[harmonic transition-state theory on RPBE//rev-vdW-DF2] elementary step AlH(CH3)Cl* → AlHCl* + CH3* on θ-CuAl2(001) with Al termination: log₁₀ of the forward rate constant kf (s⁻¹) at 200 °C = 5.4, log₁₀ of the forward rate constant kf (s⁻¹) at 300 °C = 6.5, log₁₀ of the forward rate constant kf (s⁻¹) at 400 °C = 7.4, log10 kb (s⁻¹ per site, unit coverages) at 300 °C = 7.2, log₁₀ of the surface reaction probability per collision from the gas phase at 300 °C = -1.2
[harmonic transition-state theory on optB88-vdW//rev-vdW-DF2] surface reaction NH3* → NH2* + H* over Ru(0001) in the presence of 1.9 adsorbed acac groups per nm², 1.59 nm² cell, acac: acetylacetonate (remark: the same calculation in rev-vdW-DF2 missed its lab check on clean surfaces' barriers; the barrier may be too high, as the path starts above the reactants' lowest state): log₁₀ of the forward rate constant kf (s⁻¹) at 200 °C = -2.4, log₁₀ of the forward rate constant kf (s⁻¹) at 300 °C = 0.5, log₁₀ of the forward rate constant kf (s⁻¹) at 400 °C = 2.6, log10 kb (s⁻¹ per site, unit coverages) at 300 °C = 1.9
[harmonic transition-state theory on rev-vdW-DF2] the reaction CHC* → C2* + H* on Mo(110) (remark: this method missed its lab check on barriers): log₁₀ of the forward rate constant kf (s⁻¹) at 200 °C = 3.8, log₁₀ of the forward rate constant kf (s⁻¹) at 300 °C = 5.5, log₁₀ of the forward rate constant kf (s⁻¹) at 400 °C = 6.6, log10 kb (s⁻¹ per site, unit coverages) at 300 °C = 3.4
[harmonic transition-state theory on optB88-vdW//rev-vdW-DF2] the reaction CH3CHCH* → CH2CHCH* + H* on Si-terminated NiSi2(111) (remark: the same calculation in rev-vdW-DF2 missed its lab check on barriers): log₁₀ of the forward rate constant kf (s⁻¹) at 200 °C = 1.4, log₁₀ of the forward rate constant kf (s⁻¹) at 300 °C = 3.2, log₁₀ of the forward rate constant kf (s⁻¹) at 400 °C = 4.5, log10 kb (s⁻¹ per site, unit coverages) at 300 °C = 4.2
[harmonic transition-state theory on rev-vdW-DF2] the reaction Al(CH3)3Cl* + Rh(PF3)2* → Rh(CH3)(PF3)2* + Al(CH3)2Cl* on Rh(111) (remark: this method missed its lab check on barriers; a pose with a barely broken bond is lower; a lower path, on which other bonds change too, may exist; only an estimate, as no saddle converged): log10 of the site-normalized forward rate constant in s⁻¹ at unit coverages, 200 °C = 7.7, log10 of the site-normalized forward rate constant in s⁻¹ at unit coverages, 300 °C = 8.4, log10 of the site-normalized forward rate constant in s⁻¹ at unit coverages, 400 °C = 8.8
[harmonic transition-state theory on r2SCAN+rVV10//rev-vdW-DF2] the reaction Ru(acac)2(CO)* → Ru(acac)2* + CO* on Al-terminated RuAl(100), acac: acetylacetonate (remark: the same calculation in rev-vdW-DF2 missed its lab check on barriers; the saddle has no imaginary mode on a rigid slab): log₁₀ of the forward rate constant kf (s⁻¹) at 200 °C = -4.3, log₁₀ of the forward rate constant kf (s⁻¹) at 300 °C = -1.4, log₁₀ of the forward rate constant kf (s⁻¹) at 400 °C = 0.7, log10 kb (s⁻¹ per site, unit coverages) at 300 °C = 5.7
[harmonic transition-state theory on optB88-vdW//rev-vdW-DF2] the reaction HCl* + O* → OH* + Cl* on Ru/Si-terminated CsCl-type RuSi(110) (remark: the same calculation in rev-vdW-DF2 missed its lab check on barriers): log10 of the site-normalized forward rate constant in s⁻¹ at unit coverages, 200 °C = 11.4, log10 of the site-normalized forward rate constant in s⁻¹ at unit coverages, 300 °C = 11.5, log10 of the site-normalized forward rate constant in s⁻¹ at unit coverages, 400 °C = 11.5, log10 kb (s⁻¹ per site, unit coverages) at 300 °C = 5.2
[harmonic transition-state theory on r2SCAN+rVV10//rev-vdW-DF2] MoSi2(10-11) surface reaction SiHI* → SiH* + I* (hexagonal crystal structure, Si-terminated slab) (remark: the same calculation in rev-vdW-DF2 missed its lab check on barriers; the surface itself rearranges): log₁₀ of the forward rate constant kf (s⁻¹) at 200 °C = 9.1, log₁₀ of the forward rate constant kf (s⁻¹) at 300 °C = 9.7, log₁₀ of the forward rate constant kf (s⁻¹) at 400 °C = 10.2, log10 kb (s⁻¹ per site, unit coverages) at 300 °C = 3.5
[harmonic transition-state theory on r2SCAN+rVV10//rev-vdW-DF2] reaction TiBr4* + H* → TiBr3* + HBr* on Si/Ti-terminated C54-TiSi2(131) (axes a < b < c) (remark: the same calculation in rev-vdW-DF2 missed its lab check on barriers; probably too high; only an estimate, as no saddle converged): log10 of the site-normalized forward rate constant in s⁻¹ at unit coverages, 200 °C = 0.3, log10 of the site-normalized forward rate constant in s⁻¹ at unit coverages, 300 °C = 2.8, log10 of the site-normalized forward rate constant in s⁻¹ at unit coverages, 400 °C = 4.7, log10 kb (s⁻¹ per site, unit coverages) at 300 °C = 13.1
[harmonic transition-state theory on r2SCAN+rVV10//rev-vdW-DF2] reaction Ir(Me-amd)* → Ir(CH3NC(CH3)NCH2)* + H* on Al/Ir-terminated IrAl(110), Me-amd: N,N'-dimethylacetamidinate (remark: the same calculation in rev-vdW-DF2 missed its lab check on barriers): log₁₀ of the forward rate constant kf (s⁻¹) at 200 °C = 8.4, log₁₀ of the forward rate constant kf (s⁻¹) at 300 °C = 9.0, log₁₀ of the forward rate constant kf (s⁻¹) at 400 °C = 9.4, log10 kb (s⁻¹ per site, unit coverages) at 300 °C = 5.6
[harmonic transition-state theory on rev-vdW-DF2] surface dissociation step CH3CCHC(CH3)O* + * → CH3CCHCCH3* + O* on Al/Rh-terminated RhAl(110) (remark: this method missed its lab check on barriers): log₁₀ of the forward rate constant kf (s⁻¹) at 200 °C = 7.5, log₁₀ of the forward rate constant kf (s⁻¹) at 300 °C = 8.4, log₁₀ of the forward rate constant kf (s⁻¹) at 400 °C = 9.0, log10 kb (s⁻¹ per site, unit coverages) at 300 °C = 4.6
[harmonic transition-state theory on rev-vdW-DF2] elementary step cyclo[CH(SiCl2)CHCHCHCH]* → c-C5H5* + SiCl2* on the nickel-terminated δ-Ni2Si(100) surface (cell with b < a < c) (remark: this method missed its lab check on barriers): log₁₀ of the forward rate constant kf (s⁻¹) at 200 °C = 0.6, log₁₀ of the forward rate constant kf (s⁻¹) at 300 °C = 3.1, log₁₀ of the forward rate constant kf (s⁻¹) at 400 °C = 4.8, log10 kb (s⁻¹ per site, unit coverages) at 300 °C = 3.6
[harmonic transition-state theory on RPBE//rev-vdW-DF2] surface reaction Al(C2H5)Br2(a) → AlBr2(a) + C2H5(a) over Al-terminated TiAl(110) (γ phase): log₁₀ of the forward rate constant kf (s⁻¹) at 200 °C = 8.8, log₁₀ of the forward rate constant kf (s⁻¹) at 300 °C = 9.4, log₁₀ of the forward rate constant kf (s⁻¹) at 400 °C = 9.8, log10 kb (s⁻¹ per site, unit coverages) at 300 °C = 9.8, log₁₀ of the surface reaction probability per collision from the gas phase at 300 °C = -0.8
[harmonic transition-state theory on optB88-vdW//rev-vdW-DF2] elementary step CH3NCH2* + * → CH3NCH* + H* on Co(0001) (remark: the same calculation in rev-vdW-DF2 missed its lab check on barriers): log₁₀ of the forward rate constant kf (s⁻¹) at 200 °C = 12.0, log₁₀ of the forward rate constant kf (s⁻¹) at 300 °C = 12.2, log₁₀ of the forward rate constant kf (s⁻¹) at 400 °C = 12.4, log10 kb (s⁻¹ per site, unit coverages) at 300 °C = 7.9, log₁₀ of the surface reaction probability per collision from the gas phase at 300 °C = 0.0
[harmonic transition-state theory on rev-vdW-DF2] reaction Ir(acac)3* + O* → Ir(acac)2* + CH3C(O)2CHC(CH3)O* on Ir(211), acac: acetylacetonate (remark: this method missed its lab check on barriers; the path may rise further; only an estimate, as no saddle converged; further bonds break past the saddle): log10 of the site-normalized forward rate constant in s⁻¹ at unit coverages, 200 °C = -11.6, log10 of the site-normalized forward rate constant in s⁻¹ at unit coverages, 300 °C = -7.4, log10 of the site-normalized forward rate constant in s⁻¹ at unit coverages, 400 °C = -4.5, log10 kb (s⁻¹ per site, unit coverages) at 300 °C = -26.5
[harmonic transition-state theory on RPBE//rev-vdW-DF2] TaF2* → TaF* + F* on the N-terminated ε-TaN(10-11) surface: log₁₀ of the forward rate constant kf (s⁻¹) at 200 °C = 6.9, log₁₀ of the forward rate constant kf (s⁻¹) at 300 °C = 8.0, log₁₀ of the forward rate constant kf (s⁻¹) at 400 °C = 8.7, log10 kb (s⁻¹ per site, unit coverages) at 300 °C = 4.9